At the r2SCAN+rVV10 on rev-vdW-DF2 geometries level, an ordered monolayer of the alcohol C12H26O (R-OH → RO* + ½ H2, R = dodecyl) on clean platinum (111) surface (2-molecule cell, 4.28 molecules/nm²) (remark: this kind of calculation missed its lab check; such changes were mostly too negative) shows a ΔWF upon coating of -0.94 eV. According to optB88-vdW on rev-vdW-DF2 geometries, an ordered monolayer of the alcohol C12H26O (R-OH → RO* + H*, R = dodecyl, H* on a surface anion) on bare β-Ga2O3(010) (1.46 molecules per nm², 1 per cell) (remark: this kind of calculation missed its lab check; such changes were mostly too negative; includes a rearrangement of the surface) has a Φ_coated − Φ_uncoated (step in E_vac at zero band bending) of -0.14 eV. According to r2SCAN+rVV10 on rev-vdW-DF2 geometries, an ordered monolayer of the carboxylic acid C5H10O2 (R-COOH → RCOO* + ½ H2, R = butyl) on bare NiAl(110) (4.33 molecules per nm², 1 per cell) (remark: this kind of calculation missed its lab check; such changes were mostly too negative) has a ΔWF upon coating of -2.01 eV. At the rev-vdW-DF2 level, an ordered monolayer of the phosphonic acid C11H26NO3P (R-PO(OH)2 → RPO3H* + H*, R = 11-aminoundecyl, H* on a surface anion) on bare (001)-oriented monoclinic HfO₂ surface (2-molecule cell, 2.53 molecules/nm²) (remark: this kind of calculation missed its lab check; such changes were mostly too negative; the surface may rebuild to a lower form; protons moved, so the layer isn't quite the equation's product; includes a rearrangement of the surface) shows a Φ_coated − Φ_uncoated (step in E_vac at zero band bending) of -1.89 eV. At the r2SCAN+rVV10 on rev-vdW-DF2 geometries level, an ordered monolayer of the thiol C10H5F17S (R-SH → RS* + H*, R = 1H,1H,2H,2H-perfluorodecyl, H* on a surface anion) on bare (001)-oriented monoclinic ZrO₂ surface (1-molecule cell, 3.73 molecules/nm²) (remark: this kind of calculation missed its lab check; such changes were mostly too negative; the surface may rebuild to a lower form) shows a Φ_coated − Φ_uncoated (step in E_vac at zero band bending) of 0.52 eV. At the r2SCAN+rVV10 on rev-vdW-DF2 geometries level, an ordered monolayer of the aminosilane C12H29NSi (O-H* + R-SiMe2(NMe2) → O-SiMe2R* + HNMe2, R = octyl) on hydroxylated rutile SnO2(110), with 4.7 terminal OH and 4.7 bridging OH per nm² (2-molecule cell, 3.11 molecules/nm²) (remark: this kind of calculation missed its lab check; sensitive to the slab's thickness; such changes were mostly too negative) shows a Φ_coated − Φ_uncoated (step in E_vac at zero band bending) of -0.36 eV. At the rev-vdW-DF2 level, an ordered monolayer of the phosphonic acid C11H25O4P (R-PO(OH)2 → RPO3H* + ½ H2, R = 11-hydroxyundecyl) on unmodified TiN (100) surface (2-molecule cell, 3.2 molecules/nm²) (remark: this kind of calculation missed its lab check; such changes were mostly too negative) shows a ΔWF upon coating of 0.95 eV. According to rev-vdW-DF2, an ordered monolayer of the silanetriol C6H8O3Si (O-H* + R-Si(OH)3 → O-Si(OH)2R* + H2O, R = phenyl) on 4H-SiC(0001), with one OH on each top Si atom (3.49 molecules per nm², 2 per cell) (remark: this kind of calculation missed its lab check; on the hexagonally stacked one of this polytype's two terraces; such changes were mostly too negative; the silanes aren't cross-linked; the uncoated slab has two close forms, which differ in work function) has a Φ_coated − Φ_uncoated (step in E_vac at zero band bending) of -0.08 eV. At the r2SCAN+rVV10 on rev-vdW-DF2 geometries level, an ordered monolayer of the alcohol C4H10O (R-OH → RO* + H*, R = butyl, H* on a surface anion) on clean rutile GeO₂ (110) surface (3-molecule cell, 4.2 molecules/nm²) (remark: this kind of calculation missed its lab check; sensitive to the slab's thickness; such changes were mostly too negative; protons moved, so the layer isn't quite the equation's product) shows a Φ_coated − Φ_uncoated (step in E_vac at zero band bending) of -2.27 eV. According to r2SCAN+rVV10 on rev-vdW-DF2 geometries, an ordered monolayer of the sulfonic acid C10H5F17O3S (R-SO3H → RSO3* + ½ H2, R = 1H,1H,2H,2H-perfluorodecyl) on clean silver (111) surface (1-molecule cell, 3.47 molecules/nm²) (remark: this kind of calculation missed its lab check; such changes were mostly too negative) has a ΔWF upon coating of 1.01 eV. According to BEEF-vdW on rev-vdW-DF2 geometries, an ordered monolayer of the amine C18H39N (R-NH2 → RNH2*, R = octadecyl) on unmodified ZrN (100) surface (1-molecule cell, 4.77 molecules/nm²) (remark: this kind of calculation missed its lab check; such changes were mostly too negative; its size may be too small, as electrons can leak through the layer) has a ΔWF upon coating of -0.80 eV. At the rev-vdW-DF2 level, an ordered monolayer of the carboxylic acid C7HF5O2 (R-COOH → RCOO* + ½ H2, R = pentafluorophenyl) on clean rhodium (111) surface (2-molecule cell, 4.02 molecules/nm²) (remark: this kind of calculation missed its lab check; such changes were mostly too negative) shows a ΔWF upon coating of 0.09 eV. According to optB88-vdW on rev-vdW-DF2 geometries, an ordered monolayer of the phosphonic acid C4H11O3P (R-PO(OH)2 → RPO3H* + H*, R = butyl, H* on a surface anion) on bare tetragonal SrTiO3(001), SrO-ended (2.2 molecules per nm², 2 per cell) (remark: this kind of calculation missed its lab check; such changes were mostly too negative; protons moved, so the layer isn't quite the equation's product; includes a rearrangement of the surface) has a Φ_coated − Φ_uncoated (step in E_vac at zero band bending) of 1.90 eV. At the optB88-vdW on rev-vdW-DF2 geometries level, an ordered monolayer of C6H6O (R-OH → RO* + ½ H2, R = phenyl) on clean ruthenium (0001) surface (2-molecule cell, 3.97 molecules/nm²) (remark: this kind of calculation missed its lab check; such changes were mostly too negative; noisy by about 0.05 eV; a ring has leant over, and binds through its carbons) shows a ΔWF upon coating of -0.96 eV. According to BEEF-vdW on rev-vdW-DF2 geometries, an ordered monolayer of the sulfonic acid C18H38O3S (R-SO3H → RSO3* + ½ H2, R = octadecyl) on clean aluminum (111) surface (1-molecule cell, 3.63 molecules/nm²) (remark: this kind of calculation missed its lab check; such changes were mostly too negative; a thicker slab binds a little more weakly) has a ΔWF upon coating of -0.20 eV. At the BEEF-vdW on rev-vdW-DF2 geometries level, an ordered monolayer of the phosphonic acid C11H23O3P (R-PO(OH)2 → RPO3H* + ½ H2, R = undec-10-enyl) on bare Ta(110) (3.72 molecules per nm², 2 per cell) (remark: this kind of calculation missed its lab check; such changes were mostly too negative) shows a ΔWF upon coating of -2.06 eV. At the optB88-vdW on rev-vdW-DF2 geometries level, an ordered monolayer of the carboxylic acid C12H24O3 (R-COOH → RCOO* + H*, R = 11-hydroxyundecyl, H* on a surface anion) on clean rutile TiO₂ (110) surface (2-molecule cell, 5.23 molecules/nm²) (remark: this kind of calculation missed its lab check; sensitive to the slab's thickness; such changes were mostly too negative; not every molecule is bonded to the surface; protons moved, so the layer isn't quite the equation's product) shows a Φ_coated − Φ_uncoated (step in E_vac at zero band bending) of -2.51 eV. At the r2SCAN+rVV10 on rev-vdW-DF2 geometries level, an ordered monolayer of the thiol C8H18S (R-SH → RS* + ½ H2, R = octyl) on clean nickel (111) surface (1-molecule cell, 4.81 molecules/nm²) (remark: this kind of calculation missed its lab check; such changes were mostly too negative) shows a ΔWF upon coating of -1.89 eV. At the BEEF-vdW on rev-vdW-DF2 geometries level, an ordered monolayer of the sulfonic acid C10H5F17O3S (R-SO3H → RSO3* + H*, R = 1H,1H,2H,2H-perfluorodecyl, H* on a surface anion) on bare hexagonal La2O3(0001) (3.74 molecules per nm², 2 per cell) (remark: this kind of calculation missed its lab check; such changes were mostly too negative; includes a rearrangement of the surface) shows a Φ_coated − Φ_uncoated (step in E_vac at zero band bending) of 1.28 eV. According to rev-vdW-DF2, an ordered monolayer of the phosphonic acid C2H7O3P (R-PO(OH)2 → RPO3H* + ½ H2, R = ethyl) on bare Cu(111) (5.21 molecules per nm², 2 per cell) (remark: this kind of calculation missed its lab check; such changes were mostly too negative) has a ΔWF upon coating of -1.12 eV. At the BEEF-vdW on rev-vdW-DF2 geometries level, an ordered monolayer of the amine C18H39N (R-NH2 → RNH2*, R = octadecyl) on clean gold (111) surface (1-molecule cell, 4.58 molecules/nm²) (remark: this kind of calculation missed its lab check; such changes were mostly too negative; without the herringbone reconstruction) shows a ΔWF upon coating of -2.54 eV. At the rev-vdW-DF2 level, an ordered monolayer of the phosphonic acid C8H19O3P (R-PO(OH)2 → RPO3H* + ½ H2, R = octyl) on bare β-Mo₂N(001) (2-molecule cell, 3.69 molecules/nm²) (remark: this kind of calculation missed its lab check; r2SCAN+rVV10's magnetism here may be an artefact; such changes were mostly too negative; protons moved, so the layer isn't quite the equation's product) shows a ΔWF upon coating of -1.19 eV. According to rev-vdW-DF2, an ordered monolayer of the silanetriol C4H12O3Si (O-H* + R-Si(OH)3 → O-Si(OH)2R* + H2O, R = butyl) on α-quartz SiO2(10-10) with 7.6 vicinal silanols per nm² (1-molecule cell, 3.82 molecules/nm²) (remark: this kind of calculation missed its lab check; such changes were mostly too negative; the silanes aren't cross-linked) has a Φ_coated − Φ_uncoated (step in E_vac at zero band bending) of -0.31 eV. According to optB88-vdW on rev-vdW-DF2 geometries, an ordered monolayer of the amine C4H11N (R-NH2 → RNH2*, R = butyl) on bare w-ZnO(101̄0) (1-molecule cell, 2.98 molecules/nm²) (remark: this kind of calculation missed its lab check; such changes were mostly too negative) has a Φ_coated − Φ_uncoated (step in E_vac at zero band bending) of -2.06 eV.